Simulation summary

Task: estimate the ωB97X-D3(BJ) result for gaseous IrH2(hfac)(CO) (hfac: hexafluoroacetylacetonate).
Answer: electric dipole moment 0.38 D

Q: What does ωB97M-V without VV10//ωB97X-D3(BJ) give for gaseous ZrHF2 (name: difluorohydridozirconium)?
A: The electric dipole moment is 0.16 D.

Q: What does ωB97M-V without VV10//ωB97X-D3(BJ) give for gaseous CF3CH2CH3 (name: 1,1,1-trifluoropropane)?
A: The electric dipole moment is 2.45 D and the isotropic static electronic polarizability is 6.21 Å³.

Q: What does ωB97M-V without VV10//ωB97X-D3(BJ) give for gaseous SnF4(NH3) (name: amminetetrafluorotin)?
A: The electric dipole moment is 6.68 D.

Task: estimate the PBE0-D3(BJ) result for gaseous Cu(iPr-amd) (iPr-amd: N,N'-diisopropylacetamidinato).
Answer: molecular dipole moment 0.06 D, HOMO level -5.20 eV, calculated HOMO–LUMO gap 3.66 eV, zero-point vibrational energy 638.2 kJ mol⁻¹, S°(298 K) 501 J/(mol K) and harmonic frequency of the strongest IR band 1556 cm^-1

Task: estimate the scalar-relativistic r²SCAN result for the isolated neutral Ba–Bi diatomic system (μ < 0 if Bi is δ−, lowest-energy electronic solution found).
Answer: μ at 2.6 Å separation -8.51 D and μ at 2.8 Å separation -9.80 D

Task: estimate the scalar-relativistic r²SCAN result for the isolated neutral Cu–Ba diatomic system (μ < 0 if Ba is δ−, lowest-energy electronic solution found).
Answer: μ at 2.2 Å separation 2.20 D and μ at 2.4 Å separation 2.32 D

Q: What does PBE0-D3(BJ) give for gaseous MoO2Cl2(AsH3)?
A: The molecular dipole moment is 3.02 D, the HOMO level is -8.28 eV, the calculated HOMO–LUMO gap is 4.94 eV, the zero-point vibrational energy is 86.3 kJ mol⁻¹, the S°(298 K) is 434 J/(mol K) and the harmonic frequency of the strongest IR band is 1026 cm^-1.

Q: What does scalar-relativistic r²SCAN give for the isolated neutral P–Mo diatomic system (μ < 0 if Mo is δ−, lowest-energy electronic solution found)?
A: The μ at 1.1 Å separation is 1.59 D, the μ at 1.2 Å separation is 1.10 D, the μ at 1.3 Å separation is -1.07 D, the μ at 1.4 Å separation is -0.09 D, the μ at 1.5 Å separation is 0.72 D and the μ at 1.6 Å separation is 1.38 D.

Q: What does scalar-relativistic r²SCAN give for an isolated pair of neutral Si and Cu atoms (lowest electronic state found, positive if the Cu end is positive)?
A: The μ at 1.8 Å separation is 1.30 D and the μ at 2 Å separation is 1.37 D.

Task: estimate the scalar-relativistic r²SCAN result for an isolated pair of neutral Kr and Re atoms (lowest electronic state found, positive if the Re end is positive).
Answer: μ at 0.35 Å separation -2.23 D, μ at 0.4 Å separation -0.73 D, μ at 0.45 Å separation -0.10 D, μ at 0.5 Å separation -3.19 D, μ at 0.6 Å separation -2.90 D and μ at 0.7 Å separation -2.38 D

Q: What does ωB97M-V without VV10//ωB97X-D3(BJ) give for gaseous CoCl (name: cobalt monochloride)?
A: The electric dipole moment is 5.11 D.

Task: estimate the ωB97M-V without VV10//ωB97X-D3(BJ) result for gaseous CF3C≡CF (name: tetrafluoropropyne).
Answer: electric dipole moment 1.79 D and isotropic static electronic polarizability 5.77 Å³

Q: What does scalar-relativistic r²SCAN give for the isolated neutral N–Mo diatomic system (μ < 0 if Mo is δ−, lowest-energy electronic solution found)?
A: The μ at 0.45 Å separation is 0.34 D, the μ at 0.5 Å separation is -0.25 D, the μ at 0.6 Å separation is -0.74 D, the μ at 0.7 Å separation is 0.19 D, the μ at 0.8 Å separation is 0.49 D and the μ at 0.9 Å separation is -2.87 D.

Q: What does scalar-relativistic r²SCAN give for the isolated neutral Fe–Br diatomic system (μ < 0 if Br is δ−, lowest-energy electronic solution found)?
A: The μ at 0.6 Å separation is 2.69 D, the μ at 0.7 Å separation is 1.54 D, the μ at 0.8 Å separation is 0.30 D, the μ at 0.9 Å separation is -0.17 D, the μ at 1 Å separation is 0.99 D and the μ at 1.1 Å separation is 0.07 D.

Task: estimate the ωB97M-V without VV10//ωB97X-D3(BJ) result for gaseous V(O)Me2 (name: dimethyloxovanadium).
Answer: electric dipole moment 3.07 D

Task: estimate the scalar-relativistic r²SCAN result for the isolated neutral Mg–P diatomic system (μ < 0 if P is δ−, lowest-energy electronic solution found).
Answer: μ at 0.9 Å separation -1.99 D, μ at 1 Å separation -2.06 D, μ at 1.1 Å separation -2.20 D, μ at 1.2 Å separation -2.49 D, μ at 1.3 Å separation -2.97 D and μ at 1.4 Å separation -3.60 D

Task: estimate the PBE0-D3(BJ) result for gaseous V(iPr)4.
Answer: molecular dipole moment 0.00 D, HOMO level -5.95 eV, calculated HOMO–LUMO gap 4.38 eV, zero-point vibrational energy 962.5 kJ mol⁻¹, S°(298 K) 631 J/(mol K) and harmonic frequency of the strongest IR band 3007 cm^-1

Task: estimate the ωB97M-V without VV10//ωB97X-D3(BJ) result for gaseous NiPr2 (name: diisopropylaminyl radical).
Answer: electric dipole moment 1.52 D

Q: What does scalar-relativistic r²SCAN give for the isolated neutral Cl–Cr diatomic system (μ < 0 if Cr is δ−, lowest-energy electronic solution found)?
A: The μ at 1.1 Å separation is 0.78 D, the μ at 1.2 Å separation is 1.11 D, the μ at 1.3 Å separation is 1.40 D, the μ at 1.4 Å separation is 1.59 D, the μ at 1.5 Å separation is 1.79 D and the μ at 1.6 Å separation is 2.05 D.

Task: estimate the ωB97X-D3(BJ) result for gaseous MoH(OSiH2OSiH2OSiH3)Cp2.
Answer: electric dipole moment 6.36 D

Q: What does ωB97X-D3(BJ) give for gaseous CHF3?
A: The electric dipole moment is 1.66 D.

Q: What does ωB97M-V without VV10//ωB97X-D3(BJ) give for gaseous Cu(NEt2) (name: (diethylamido)copper)?
A: The electric dipole moment is 2.70 D.

Task: estimate the PBE0-D3(BJ) result for gaseous ScCp2(NEt2).
Answer: molecular dipole moment 0.51 D, HOMO level -5.60 eV, calculated HOMO–LUMO gap 4.40 eV, zero-point vibrational energy 809.0 kJ mol⁻¹, S°(298 K) 532 J/(mol K) and harmonic frequency of the strongest IR band 802 cm^-1